{"formula": "rhombohedral KRhSe2", "sg": "#166", "case": "uniaxial strain ∥ [0001]: -2%", "xc": "HSE06", "a-axis lattice constant [angstrom]": 3.844, "lattice parameter c [angstrom]": 21.07, "density ρ [g/cm3]": 5.541, "mean NN distance [angstrom]": 2.692, "min. Se–1NN distance [angstrom]": 2.519, "longest Se bond length in the first coordination shell [angstrom]": 2.519}
{"formula": "orthorhombic V3WCN2", "sg": "#44", "case": "(010) in-plane biaxial strain of +1.2%", "xc": "r2SCAN", "a-axis lattice constant [angstrom]": 4.150, "b-axis lattice constant [angstrom]": 4.126, "lattice parameter c [angstrom]": 8.307, "density ρ [g/cm3]": 8.794, "mean NN distance [angstrom]": 2.048, "min. N–1NN distance [angstrom]": 2.056}
{"formula": "IrRh5Al8", "sg": "P2/m", "case": "+0.75% biaxial strain in the (001) plane", "xc": "r2SCAN", "a-axis lattice constant [angstrom]": 7.203, "b-axis lattice constant [angstrom]": 4.223, "lattice parameter c [angstrom]": 7.239, "density ρ [g/cm3]": 7.414, "mean NN distance [angstrom]": 2.516, "min. Al–1NN distance [angstrom]": 2.497}
{"formula": "Na2AlH5", "sg": "P4/mmm", "case": "+3.6% biaxial strain in the (110) plane", "xc": "HSE06", "a-axis lattice constant [angstrom]": 5.360, "lattice parameter c [angstrom]": 3.517, "density ρ [g/cm3]": 1.285, "mean NN distance [angstrom]": 1.936, "min. H–1NN distance [angstrom]": 1.718, "longest H bond length in the first coordination shell [angstrom]": 1.758}